DFT results

La2Au4ZnGa3 (space group C222), yttrium incorporated on the lanthanum sublattice, 1 in 6
functional: SG4
near-Fermi-level density of states (DOS, window half-width ≈ 0.4 eV): 0.549 states/eV per atom

YSi2 (space group P6/mmm), Mg substituting for Y, 1 in 8
functional: HSE12+SOC
near-Fermi-level density of states (DOS, window half-width ≈ 0.4 eV): 0.429 states/eV per atom

Pd3Au2Al (space group Cmmm), zinc incorporated on the palladium sublattice (13-fold site), 5.56% Zn
functional: optB88-vdW
near-Fermi-level density of states (DOS, window half-width ≈ 0.4 eV): 0.302 states/eV per atom

Hf3TiTe8 (space group R-3m)
functional: rev-vdW-DF2
near-Fermi-level density of states (DOS, window half-width ≈ 0.4 eV): 0.324 states/eV per atom
G_VRH: 14.59 GPa
E_VRH: 37.48 GPa
C11: 77.93 GPa
C12: 18.83 GPa
C13: 12.11 GPa

Ca2In8Sn (space group Cmmm), lead incorporated on the indium sublattice (site 3 of 3), 1 in 24
functional: GGA-PBEsol
near-Fermi-level density of states (DOS, window half-width ≈ 0.4 eV): 0.495 states/eV per atom

VIr2Al8 (space group Immm)
functional: HSE06 hybrid DFT
near-Fermi-level density of states (DOS, window half-width ≈ 0.4 eV): 0.136 states/eV per atom

ordered LuTe0.5Se0.25S0.25 (space group P2/m)
functional: HSE06 hybrid DFT
near-Fermi-level density of states (DOS, window half-width ≈ 0.4 eV): 0.312 states/eV per atom
G_VRH: 33.67 GPa
E_VRH: 88.43 GPa
VRH Poisson's ratio: 0.313
longitudinal sound velocity v_l (polycrystalline): 3.671 km/s
v_t (polycrystal): 1.914 km/s

ZrNb5C5 (space group P-1)
functional: BEEF-vdW
near-Fermi-level density of states (DOS, window half-width ≈ 0.4 eV): 0.389 states/eV per atom

Sc2TiGa9 (space group P4/mmm), neutral Ga vacancy (site 2 of 4), 24-atom cell
functional: BEEF-vdW
near-Fermi-level density of states (DOS, window half-width ≈ 0.4 eV): 0.398 states/eV per atom

MgNiZn11 (space group P-1), cobalt incorporated on the zinc sublattice (next to 10 Zn), 1 in 22
functional: GGA-PBEsol
near-Fermi-level density of states (DOS, window half-width ≈ 0.4 eV): 0.313 states/eV per atom

HfNb2IrO8 (space group Cmmm), neutral O interstitial, 24-atom cell
functional: HSE06 hybrid DFT
near-Fermi-level density of states (DOS, window half-width ≈ 0.4 eV): 0.000 states/eV per atom

BaCaPtAl (space group R3m)
functional: GGA-PBEsol
near-Fermi-level density of states (DOS, window half-width ≈ 0.4 eV): 0.892 states/eV per atom
G_VRH: 5.91 GPa
E_VRH: 16.39 GPa
C11: 49.70 GPa
C12: 37.98 GPa
C13: 12.96 GPa

NaCl-type plutonium phosphide, sulfur incorporated on the phosphorus sublattice, 1 in 16
functional: r2SCAN meta-GGA
remark: doubtful: the cell isn't fully relaxed
near-Fermi-level density of states (DOS, window half-width ≈ 0.4 eV): 1.123 states/eV per atom
spin polarisation near the Fermi level: 93.05 %
total spin magnetic moment of the cell: 80.65 μB
maximum site-projected spin moment: 4.714 μB

MgTiPt6 (space group P4/mmm)
functional: r2SCAN+SOC
near-Fermi-level density of states (DOS, window half-width ≈ 0.4 eV): 0.564 states/eV per atom

Sc2ZrZn (space group P4/mmm), neutral Sc-on-Zr antisite, 32-atom cell
functional: GGA-PBEsol
near-Fermi-level density of states (DOS, window half-width ≈ 0.4 eV): 1.042 states/eV per atom

Ir2Ga9 (space group Pc), zinc incorporated on the gallium sublattice (site 4 of 9), 1 in 36
functional: HSE03
near-Fermi-level density of states (DOS, window half-width ≈ 0.4 eV): 0.185 states/eV per atom

Y3CuAl3 (space group P-1), germanium incorporated on the aluminum sublattice (next to 2 Al), 1 in 12
functional: r2SCAN meta-GGA
near-Fermi-level density of states (DOS, window half-width ≈ 0.4 eV): 0.702 states/eV per atom

TaW3S8 (space group Imm2), arsenic incorporated on the sulfur sublattice (site 4 of 4), 1 in 16
functional: GFN1-xTB (tight binding)
near-Fermi-level density of states (DOS, window half-width ≈ 0.4 eV): 0.318 states/eV per atom

Ti4Pd (space group I4/mmm), tantalum incorporated on the titanium sublattice (next to 1 Pd and 13 Ti), 1 in 20
functional: r2SCAN+SOC
near-Fermi-level density of states (DOS, window half-width ≈ 0.4 eV): 1.145 states/eV per atom

MgPt2AlGa (space group Fmm2)
functional: r2SCAN meta-GGA
near-Fermi-level density of states (DOS, window half-width ≈ 0.4 eV): 0.363 states/eV per atom
energy relative to the composition-weighted average of MgPt2Ga2 and MgPt2Al2 in their Pmmn forms: -1.510 meV/atom

Ca2Au4Zn3Sn (space group P-4m2), neutral Ca-on-Zn antisite (5-fold site), 30-atom cell
functional: r2SCAN+SOC
near-Fermi-level density of states (DOS, window half-width ≈ 0.4 eV): 0.372 states/eV per atom

BaPtZn (space group P6_3/mmc), neutral platinum-site vacancy, 24-atom cell
functional: GGA-PBEsol
near-Fermi-level density of states (DOS, window half-width ≈ 0.4 eV): 0.463 states/eV per atom

ZrTiSn (space group P4/nmm), sodium incorporated on the zirconium sublattice, 1 in 8
functional: HSEsol
near-Fermi-level density of states (DOS, window half-width ≈ 0.4 eV): 0.666 states/eV per atom

delta-elemental chromium, substitutional lutetium (14-fold site), 12.5% Lu
functional: DFT-LDA
near-Fermi-level density of states (DOS, window half-width ≈ 0.4 eV): 1.115 states/eV per atom

Sr3Pt4Ge2 (space group C2/m), barium incorporated on the strontium sublattice (12-fold site), 1 in 9
functional: HSE06 hybrid DFT
near-Fermi-level density of states (DOS, window half-width ≈ 0.4 eV): 0.340 states/eV per atom

Ag12Zn3Sn (space group P4/mmm), neutral Zn-on-Ag antisite (site 5 of 5), 32-atom cell
functional: DFT-LDA
near-Fermi-level density of states (DOS, window half-width ≈ 0.4 eV): 0.284 states/eV per atom

Co4Ni3 (space group P6_3/m)
functional: HSE06 hybrid DFT
remark: doubtful: the cells may be in different spin or electronic states, so their differences needn't come from the stated change
near-Fermi-level density of states (DOS, window half-width ≈ 0.4 eV): 0.248 states/eV per atom
spin polarisation near the Fermi level: -12.46 %
maximum site-projected spin moment: 2.164 μB

Zr4C2PSe (space group P-6m2)
functional: GGA-PBEsol
near-Fermi-level density of states (DOS, window half-width ≈ 0.4 eV): 0.369 states/eV per atom

La2O (space group P4/mmm), neutral hydrogen interstitial, 24-atom cell
functional: r2SCAN meta-GGA
near-Fermi-level density of states (DOS, window half-width ≈ 0.4 eV): 0.824 states/eV per atom

Ti3AlC (space group R-3m), rhenium incorporated on the aluminum sublattice, 1 in 7
functional: GGA-PBEsol
near-Fermi-level density of states (DOS, window half-width ≈ 0.4 eV): 0.590 states/eV per atom

HfFeGa5 (space group P4/mmm)
functional: TASK
near-Fermi-level density of states (DOS, window half-width ≈ 0.4 eV): 0.337 states/eV per atom

NiAs-type AuSn, silicon incorporated on the tin sublattice, 12.5% Si
functional: r2SCAN meta-GGA
near-Fermi-level density of states (DOS, window half-width ≈ 0.4 eV): 0.347 states/eV per atom